First-principles data

Q: What does DFT (r2SCAN) give for Sc<sub>2</sub>Cu<sub>2</sub>In (space group P4/mbm, #127)?
A: The Fermi-level DOS projected onto Sc 3d orbitals (per eV per Sc atom) is 1.05, the Fermi-level DOS projected onto Cu 3d orbitals (per eV per Cu atom) is 0.092, the Fermi-level DOS projected onto In 5s orbitals (per eV per In atom) is 0.029 and the Fermi-level DOS projected onto In 5p orbitals (per eV per In atom) is 0.39.

Q: What does r²SCAN+rVV10 give for SnBi (space group Imm2, #44)?
A: The Fermi-level DOS projected onto Sn 5s orbitals (per eV per Sn atom) is 0.11, the Fermi-level DOS projected onto Sn 5p orbitals (per eV per Sn atom) is 0.39, the Fermi-level DOS projected onto Bi 6s orbitals (per eV per Bi atom) is 0.044 and the Fermi-level DOS projected onto Bi 6p orbitals (per eV per Bi atom) is 0.49.

Q: What does DFT (r2SCAN) give for erbium monoarsenide (ErAs) (space group Fm-3m, #225)?
A: The Fermi-level DOS projected onto Er 5d orbitals (per eV per Er atom) is 0.085, the Fermi-level DOS projected onto As 4s orbitals (per eV per As atom) is 0.00 and the Fermi-level DOS projected onto As 4p orbitals (per eV per As atom) is 0.073.

Q: What does DFT (r2SCAN) give for RhPtIn (space group P6<sub>3</sub>/mmc, #194)?
A: The Fermi-level DOS projected onto Rh 4d orbitals (per eV per Rh atom) is 0.90, the Fermi-level DOS projected onto Pt 5d orbitals (per eV per Pt atom) is 0.72, the Fermi-level DOS projected onto In 5s orbitals (per eV per In atom) is 0.039 and the Fermi-level DOS projected onto In 5p orbitals (per eV per In atom) is 0.17.

Task: estimate the r²SCAN+rVV10 result for Mg<sub>4</sub>In<sub>3</sub>Bi<sub>2</sub> (space group P-1, #2).
Answer: Fermi-level DOS projected onto In 5s orbitals (per eV per In atom) 0.12, Fermi-level DOS projected onto In 5p orbitals (per eV per In atom) 0.47, Fermi-level DOS projected onto Bi 6s orbitals (per eV per Bi atom) 0.035 and Fermi-level DOS projected onto Bi 6p orbitals (per eV per Bi atom) 0.41

Task: estimate the DFT (r2SCAN) result for Rh3Bi2As (space group Cmc21).
Answer: Fermi-level DOS projected onto Rh 4d orbitals (per eV per Rh atom) 0.61, Fermi-level DOS projected onto Bi 6s orbitals (per eV per Bi atom) 0.062, Fermi-level DOS projected onto Bi 6p orbitals (per eV per Bi atom) 0.35, Fermi-level DOS projected onto As 4s orbitals (per eV per As atom) 0.045 and Fermi-level DOS projected onto As 4p orbitals (per eV per As atom) 0.24

Task: estimate the DFT (r2SCAN) result for Ta<sub>4</sub>FeAl (space group P4/mcc, #124).
Answer: Fermi-level DOS projected onto Ta 5d orbitals (per eV per Ta atom) 0.66, Fermi-level DOS projected onto Fe 3d orbitals (per eV per Fe atom) 0.68 and Fermi-level DOS projected onto Al 3p orbitals (per eV per Al atom) 0.17

Q: What does DFT (r2SCAN) give for Cu<sub>6</sub>Zn<sub>8</sub>Si (space group R-3, #148)?
A: The Fermi-level DOS projected onto Cu 3d orbitals (per eV per Cu atom) is 0.065, the Fermi-level DOS projected onto Zn 3d orbitals (per eV per Zn atom) is 0.006 and the Fermi-level DOS projected onto Si 3p orbitals (per eV per Si atom) is 0.36.

Task: estimate the DFT (r2SCAN) result for CaPt<sub>2</sub>Zn<sub>2</sub> (space group I4/mmm, #139).
Answer: Fermi-level DOS projected onto Ca 3d orbitals (per eV per Ca atom) 0.21, Fermi-level DOS projected onto Pt 5d orbitals (per eV per Pt atom) 0.17 and Fermi-level DOS projected onto Zn 3d orbitals (per eV per Zn atom) 0.009

Q: What does DFT (r2SCAN) give for ordered Hf<sub>1.5</sub>Ti<sub>1.5</sub>In (space group Immm, #71)?
A: The Fermi-level DOS projected onto Hf 5d orbitals (per eV per Hf atom) is 0.72, the Fermi-level DOS projected onto Ti 3d orbitals (per eV per Ti atom) is 0.97, the Fermi-level DOS projected onto In 5s orbitals (per eV per In atom) is 0.029 and the Fermi-level DOS projected onto In 5p orbitals (per eV per In atom) is 0.24.

Task: estimate the DFT (r2SCAN) result for NbCr<sub>2</sub>B<sub>4</sub> (space group Immm, #71).
Answer: Fermi-level DOS projected onto Nb 4d orbitals (per eV per Nb atom) 0.43, Fermi-level DOS projected onto Cr 3d orbitals (per eV per Cr atom) 0.98 and Fermi-level DOS projected onto B 2p orbitals (per eV per B atom) 0.077

Q: What does DFT (r2SCAN) give for Mg<sub>8</sub>ZnGa<sub>2</sub> (space group C2/m, #12)?
A: The Fermi-level DOS projected onto Zn 3d orbitals (per eV per Zn atom) is 0.004, the Fermi-level DOS projected onto Ga 4s orbitals (per eV per Ga atom) is 0.041 and the Fermi-level DOS projected onto Ga 4p orbitals (per eV per Ga atom) is 0.53.

Q: What does DFT (r2SCAN) give for Cu8In3Sn (space group R3m)?
A: The Fermi-level DOS projected onto Cu 3d orbitals (per eV per Cu atom) is 0.057, the Fermi-level DOS projected onto In 5s orbitals (per eV per In atom) is 0.11, the Fermi-level DOS projected onto In 5p orbitals (per eV per In atom) is 0.19, the Fermi-level DOS projected onto Sn 5s orbitals (per eV per Sn atom) is 0.13 and the Fermi-level DOS projected onto Sn 5p orbitals (per eV per Sn atom) is 0.19.

Task: estimate the DFT (r2SCAN) result for LaPd12 (space group I4/mmm).
Answer: Fermi-level DOS projected onto La 5d orbitals (per eV per La atom) 0.19, Fermi-level DOS projected onto La 4f orbitals (per eV per La atom) 0.013 and Fermi-level DOS projected onto Pd 4d orbitals (per eV per Pd atom) 1.31

Q: What does r²SCAN+U give for cubic CaMn<sub>7</sub>O<sub>12</sub>?
A: The Fermi-level DOS projected onto Ca 3d orbitals (per eV per Ca atom) is 0.005, the Fermi-level DOS projected onto Mn 3d orbitals (per eV per Mn atom) is 0.18 and the Fermi-level DOS projected onto O 2p orbitals (per eV per O atom) is 0.079.

Q: What does DFT (r2SCAN) give for La<sub>7</sub>Ag (space group Fm-3m, #225)?
A: The Fermi-level DOS projected onto La 5d orbitals (per eV per La atom) is 1.08, the Fermi-level DOS projected onto La 4f orbitals (per eV per La atom) is 0.12 and the Fermi-level DOS projected onto Ag 4d orbitals (per eV per Ag atom) is 0.10.